DFT results

BaGa2As2 (space group R-3m) | PBE | enthalpy of formation: -0.63 eV per atom
Ti4H3 (space group P-4m2) | r²SCAN | density: 4.16 g/cm³ | formation energy with respect to competing phases: 38 meV/atom | cohesive energy: 4.00 eV per atom | density of states at the Fermi energy: 0.65 per eV per atom